We ran ωB97M-V/SMD//B3LYP-D4 on the intermediate in the aqueous cleavage of the Si-O bond of Si(OH)3-OH by water (2 further explicit waters, in pure water, associative path; at this point: adduct) and found that its Si-O WBO (bond to leaving group) is 0.58, its IAO partial charge of the central Si is 1.88 e and its net atomic charge of the leaving O from IAO population analysis is -0.83 e.
We ran PBEsol on rescaled r2SCAN geometries on an isolated [100] nanowire with a diameter of 1.02 nm, made of TiSi in Pnma, #62 (modeled as a periodic Ti18Si18 cell of 36 atoms) (remark: functionals differ widely on its moments) and found that its electronic density of states at the Fermi energy, N(E_F) is 0.709 states/(eV atom).
When C-doped monoclinic ZrO2 (P21/c) with C on 1.56% of anion sites and charge-compensating vacancies on 1.56% of O sites (Zr32CO62 supercell, zero stress) is calculated with r2SCAN (remark: not checked against measurements), the tr(ε_∞)/3 is 4.97.
When ZnTe (F-43m) with Sb on 3.12% of the Te sites (5.6×10²⁰ cm⁻³) (periodic array of neutral dopants, at the undoped r2SCAN+rVV10 lattice, no spin-orbit coupling) is calculated with TASK on r2SCAN geometries (remark: the same calculation in HSE06 missed its lab check), the calculated change in E_g with doping (host-like valence edge to host-like conduction edge) is -0.114 eV.
When S_N–Va_Al in 2H-AlN (ground-state configuration in each charge state) is calculated with DD-r2SCAN (remark: not checked against measurements), the relaxation volume in charge state 0 is 10.8 Å3, the strain derivative of the formation energy in charge state 0 under tensile biaxial strain in the (001) plane is -166 meV/%, the dE_f/dε for uniaxial stress ∥ [100] (ε > 0 in tension, q = 0, min. over orientations) is -84 meV/% and the maximum ∂E_form/∂ε over orientations, uniaxial tension along [100] with lateral relaxation, charge state 0 is -47 meV/%.
When a Si atom (bonded to 4 O, and to O of the surface) of intact adsorbed Si(OEt)4 on hydroxylated monoclinic ZrO2(-111) surface (4.5 bridging OH/nm²) (θ = 0.75 nm⁻²) is calculated with r2SCAN on r2SCAN+rVV10 geometries (remark: a bond of the surface opens), the ground-state q_Bader(Si) is 3.20 e, the Bader atomic charge q(Si) in the core-hole final state, hole charge counted is 3.31 e and the screening electrons gained by the adsorbate with the core hole (Bader count, which overstates charge transfer) is 0.28.
We ran HISS on W on Ga's site near the interface of amorphous HfO2 on amorphous InGaZnO4 (2.8 Å into the amorphous InGaZnO4 from interface 1) (remark: one site in one model; the glass itself may hold the carrier; a lower state of another sort isn't counted) and found that its (+3/+1) charge transition level above the VBM of amorphous InGaZnO4 is 3.25 eV.
When the reaction Rh(acac)(cod)* → Rh(CH3C(O)CHC(CH2)O)(cod)* + H* on Rh(111) precovered with 5.1 O per nm² (1.57 nm² cell, acac: acetylacetonate, cod: 1,5-cyclooctadiene) is calculated with harmonic transition-state theory on r2SCAN+rVV10//rev-vdW-DF2 (remark: the same calculation in rev-vdW-DF2 missed its lab check on clean surfaces' barriers; the slab's lower magnetic state isn't used; may be too fast, as any rise to the separated fragments isn't counted), the log10 of the forward rate constant in s⁻¹ at 200 °C is 7.6, the log10 of the forward rate constant in s⁻¹ at 300 °C is 8.5 and the log10 of the forward rate constant in s⁻¹ at 400 °C is 9.2.
When the reaction Sn(NMe2)4 → Sn(NMe2)3* + NMe2* (dissociative adsorption) on bare α-quartz SiO2(0001), closed by siloxane bridges (1.44 nm² cell) is calculated with RPBE//r2SCAN+rVV10 (remark: not checked against measurements; another bond may react more easily; may be largely strain), the energy of the product relative to the separated reactants is 4.59 eV.
We ran G0W0@ωB97X-D3(BJ)//ωB97X-D3(BJ) on gaseous CoCp(PF3) (name: (cyclopentadienyl)(trifluorophosphine)cobalt) (remark: not checked against measurements) and found that its binding energy of occupied level 13 counted down from the HOMO, degenerate levels counted once is 12.6 eV, its binding energy of occupied level 14 counted down from the HOMO, degenerate levels counted once is 12.9 eV, its binding energy of occupied level 15 counted down from the HOMO, degenerate levels counted once is 13.1 eV, its binding energy of occupied level 16 counted down from the HOMO, degenerate levels counted once is 13.1 eV, its binding energy of occupied level 17 counted down from the HOMO, degenerate levels counted once is 13.8 eV and its binding energy of occupied level 18 counted down from the HOMO, degenerate levels counted once is 13.8 eV.
We ran r2SCAN+rVV10 on a gain peak (mostly the antisymmetric C-H stretch of CH3 bonded to Si) in the infrared difference spectrum (after less before, reacting groups only, field normal to the surface, 20 cm-1 line width) of the step SiMe3(NMe2) → SiMe3* + NMe2* on adsorbate-free W(110) (cell covering 1.1 square nanometres) (remark: not checked against measurements; the product may have lower forms) and found that its integrated absorption intensity A gained per cell, as for one IR line of equal height is 3.6 km/mol.
When a free-standing (111) slab of polar orthorhombic (Pca21) Hf0.5Zr0.5O2 with 5 cation layers (spontaneous polarization along c, Hf and Zr on alternating atomic planes, 2:1 F-for-O exchange, 4 O replaced per 45 Å² of each surface) is calculated with PBEsol on r2SCAN+rVV10 geometries (remark: not checked against measurements), the E_vac(P+ face) − E_vac(P− face) is -0.46 eV.